| Formula | Space group | Theory | Result |
|---|---|---|---|
| tetragonal La₃Ti₂N₆ | I4/mmm | r2SCAN | minimum over directions of the r2SCAN phonon-limited resistivity ρ at 300 K 41.15 μΩ cm; maximum-to-minimum directional resistivity ratio from the r²SCAN functional 326.09; phonon contribution to the resistivity at 77 K (Ziman formula, r2SCAN meta-GGA) 6.16 μΩ cm; temperature coefficient of the phonon-limited resistivity at 300 K in r2SCAN 0.43 % per K; electron transport lifetime τtr at 300 K (Drude model, r2SCAN) 14.9 fs; Drude plasma frequency calculated with r2SCAN 2.31 eV |
| tetragonal NaGa₂Al₂ | I4/mmm | r2SCAN | minimum over directions of the r2SCAN phonon-limited resistivity ρ at 300 K 6.65 μΩ cm; maximum-to-minimum directional resistivity ratio from the r²SCAN functional 4.06; phonon contribution to the resistivity at 77 K (Ziman formula, r2SCAN meta-GGA) 1.15 μΩ cm; temperature coefficient of the phonon-limited resistivity at 300 K in r2SCAN 0.38 % per K; electron transport lifetime τtr at 300 K (Drude model, r2SCAN) 20.3 fs; Drude plasma frequency calculated with r2SCAN 5.21 eV |
| tetragonal Mg₂Pt₄Si | I4/mmm | r2SCAN | minimum over directions of the r2SCAN phonon-limited resistivity ρ at 300 K 5.40 μΩ cm; maximum-to-minimum directional resistivity ratio from the r²SCAN functional 1.13; phonon contribution to the resistivity at 77 K (Ziman formula, r2SCAN meta-GGA) 1.06 μΩ cm; temperature coefficient of the phonon-limited resistivity at 300 K in r2SCAN 0.36 % per K; electron transport lifetime τtr at 300 K (Drude model, r2SCAN) 19.0 fs; Drude plasma frequency calculated with r2SCAN 6.63 eV |
| hexagonal SrNiAsH₂ | P6₃/mmc | r2SCAN | minimum over directions of the r2SCAN phonon-limited resistivity ρ at 300 K 16.91 μΩ cm |
| hexagonal ScBe₅ | P6/mmm | r2SCAN | minimum over directions of the r2SCAN phonon-limited resistivity ρ at 300 K 8.09 μΩ cm; maximum-to-minimum directional resistivity ratio from the r²SCAN functional 1.27; phonon contribution to the resistivity at 77 K (Ziman formula, r2SCAN meta-GGA) 0.48 μΩ cm; temperature coefficient of the phonon-limited resistivity at 300 K in r2SCAN 0.51 % per K; Drude relaxation time at 300 K 17.6 fs; Drude plasma frequency calculated with r2SCAN 5.44 eV |
| tetragonal CaYH₄ | P4/mmm | r2SCAN | minimum over directions of the r2SCAN phonon-limited resistivity ρ at 300 K 25.08 μΩ cm; maximum-to-minimum directional resistivity ratio from the r²SCAN functional 1.21; electron-phonon resistivity at 77 K in the Ziman approximation 3.97 μΩ cm; temperature coefficient of the phonon-limited resistivity at 300 K in r2SCAN 0.424 % per K; electron transport lifetime τtr at 300 K (Drude model, r2SCAN) 12.2 fs; Drude plasma frequency calculated with r2SCAN 3.76 eV |
| alpha-Ta₂C | - | r2SCAN | minimum over directions of the r2SCAN phonon-limited resistivity ρ at 300 K 12.09 μΩ cm; maximum-to-minimum directional resistivity ratio from the r²SCAN functional 1.26; phonon contribution to the resistivity at 77 K (Ziman formula, r2SCAN meta-GGA) 1.85 μΩ cm; temperature coefficient of the phonon-limited resistivity at 300 K in r2SCAN 0.41 % per K; Drude relaxation time at 300 K 23.6 fs; Drude plasma frequency calculated with r2SCAN 3.85 eV |
| Sc3SnB | Pm-3m | r2SCAN | minimum over directions of the r2SCAN phonon-limited resistivity ρ at 300 K 55.75 μΩ cm; maximum-to-minimum directional resistivity ratio from the r²SCAN functional 1; phonon contribution to the resistivity at 77 K (Ziman formula, r2SCAN meta-GGA) 6.12 μΩ cm; temperature coefficient of the phonon-limited resistivity at 300 K in r2SCAN 0.42 % per K; electron transport lifetime τtr at 300 K (Drude model, r2SCAN) 38.0 fs; Drude plasma frequency calculated with r2SCAN 1.52 eV |
| orthorhombic Mg₂Pt₅Zn₃ | Pmmm | r2SCAN | minimum over directions of the r2SCAN phonon-limited resistivity ρ at 300 K 2.82 μΩ cm; maximum-to-minimum directional resistivity ratio from the r²SCAN functional 1.97; phonon contribution to the resistivity at 77 K (Ziman formula, r2SCAN meta-GGA) 0.72 μΩ cm; temperature coefficient of the phonon-limited resistivity at 300 K in r2SCAN 0.352 % per K; electron transport lifetime τtr at 300 K (Drude model, r2SCAN) 27.6 fs; Drude plasma frequency calculated with r2SCAN 6.85 eV |
| tetragonal Zr₂Zn | I4/mmm | r2SCAN | minimum over directions of the r2SCAN phonon-limited resistivity ρ at 300 K 45.72 μΩ cm; maximum-to-minimum directional resistivity ratio from the r²SCAN functional 1.6; phonon contribution to the resistivity at 77 K (Ziman formula, r2SCAN meta-GGA) 9.67 μΩ cm; temperature coefficient of the phonon-limited resistivity at 300 K in r2SCAN 0.352 % per K; electron transport lifetime τtr at 300 K (Drude model, r2SCAN) 5.6 fs; Drude plasma frequency calculated with r2SCAN 4.07 eV |
| cubic Laves phase SrPd₂ | Fd3̄m | r2SCAN | minimum over directions of the r2SCAN phonon-limited resistivity ρ at 300 K 18.85 μΩ cm; maximum-to-minimum directional resistivity ratio from the r²SCAN functional 1; phonon contribution to the resistivity at 77 K (Ziman formula, r2SCAN meta-GGA) 3.74 μΩ cm; temperature coefficient of the phonon-limited resistivity at 300 K in r2SCAN 0.35 % per K; electron transport lifetime τtr at 300 K (Drude model, r2SCAN) 31.3 fs; Drude plasma frequency calculated with r2SCAN 2.88 eV |
| D022 TiAl3 | I4/mmm | r2SCAN | minimum over directions of the r2SCAN phonon-limited resistivity ρ at 300 K 9.31 μΩ cm; maximum-to-minimum directional resistivity ratio from the r²SCAN functional 1.09; phonon contribution to the resistivity at 77 K (Ziman formula, r2SCAN meta-GGA) 0.65 μΩ cm; temperature coefficient of the phonon-limited resistivity at 300 K in r2SCAN 0.42 % per K; electron transport lifetime τtr at 300 K (Drude model, r2SCAN) 26.2 fs; Drude plasma frequency calculated with r2SCAN 4.42 eV |